Computed values

Within DFT-r2SCAN, an N dangling bond (backed by two Si) with added F near the interface of Si3N4 on the polar faces of Al0.25Ga0.75N (3.3 Å into the amorphous Si3N4 from interface 1, the metal face, (0001), of Al0.25Ga0.75N against Si3N4) (remark: one site in one model; shallow levels aren't counted; a lower structure may be missing; the passivant doesn't stay bonded at the defect; the defect moves or rebonds away from this site; a nearby site is lower; a lower state of another sort isn't counted) is found to have an equilibrium charge state with E_F = E_VBM of Al0.25Ga0.75N of 0.00 e and a stable charge state at the CBM of Al0.25Ga0.75N of -2 e.
interstitial H near the SiO2/Al0.25Ga0.75N interfaces on both polar faces (3.6 Å into the amorphous SiO2 from interface 1, the metal face, (0001), of Al0.25Ga0.75N against SiO2, bonded to 1 O at charge +1, bonded to 1 Si at charge -1) was studied in HISS (remark: one site in one model; shallow levels aren't counted; the defect moves or rebonds away from this site; its depth differs with its charge), where its equilibrium charge state with E_F = E_VBM of Al0.25Ga0.75N equals 1 e and its stable charge state at the CBM of Al0.25Ga0.75N equals -1 e.